Within DFT-r2SCAN, cubic PdHg (P2_13) is found to have a density of 14.07 g/cm³, an energy above competing phases of 74 meV/atom, a cohesive energy of 2.43 eV/atom and a states at Fermi level of 0.41 per eV per atom. When PdHg (potarite, P4/mmm) is measured, the density is 15.03 g/cm³ (calculated from X-ray cell). rhombohedral zinc indium sulfide was studied in r²SCANh, where its formation energy equals -0.8 eV per atom. monoclinic Fe2O3(OH) (C2/m) was studied in r²SCAN+rVV10, where its largest atomic moment equals 3.76 μB, its magnetisation equals 0.00 T, its size of the spin polarisation at Fermi level equals 89 % and its lead of parallel spins over the best other order equals -173 meV per magnetic atom. CsRh4Zn2As2 (P4/mmm) was studied in DFT-r2SCAN, where its volume equals 19 Å³ per atom. Tl3NiCl5 (I4/mcm) was studied in DFT-PBE, where its formation energy equals -0.9 eV per atom. orthorhombic CsYZnTe3 (Cmcm) was studied in DFT-HSE06, where its calculated band gap equals 2.1 eV. triclinic PbC4F2 (P-1) was studied in r²SCAN+rVV10, where its shear modulus equals 55 GPa and its Young's modulus equals 137 GPa. trigonal CrNi2H2 (P-3m1) (non-spin-polarized) was studied in DFT-r2SCAN, where its density equals 7.85 g/cm³, its cohesive energy equals 3.39 eV/atom and its states at Fermi level equals 0.748 per eV per atom.